Task: estimate the optB88-vdW on rev-vdW-DF2 geometries result for an ordered monolayer of the amine C8H19N (R-NH2 → RNH2*, R = octyl) on Cu(111) (clean surface) (4.55 molecules per nm², 1 per cell) (remark: not checked against measurements).
Answer: reaction energy per molecule (from the uncoated surface and the gas, negative if favourable) -1.46 eV

Task: estimate the r2SCAN+rVV10 on rev-vdW-DF2 geometries result for an ordered monolayer of the carboxylic acid C5H10O2 (R-COOH → RCOO* + H*, R = butyl, H* on a surface anion) on bare monoclinic HfO2(-111) (4.58 molecules per nm², 2 per cell) (remark: not checked against measurements).
Answer: reaction energy per molecule (from the uncoated surface and the gas, negative if favourable) -2.51 eV

Task: estimate the optB88-vdW on rev-vdW-DF2 geometries result for an ordered monolayer of the sulfonic acid C4H10O3S (R-SO3H → RSO3* + ½ H2, R = butyl) on Mo(110) (clean surface) (3.58 molecules per nm², 1 per cell) (remark: not checked against measurements).
Answer: reaction energy per molecule (from the uncoated surface and the gas, negative if favourable) -2.96 eV

Task: estimate the optB88-vdW on rev-vdW-DF2 geometries result for an ordered monolayer of the carboxylic acid C7H6O2 (R-COOH → RCOO* + H*, R = phenyl, H* on a surface anion) on bare (0001)-oriented α-Al$_2$O$_3$ substrate (3.41 molecules per nm², 2 per cell) (remark: not checked against measurements).
Answer: reaction energy per molecule (from the uncoated surface and the gas, negative if favourable) -2.91 eV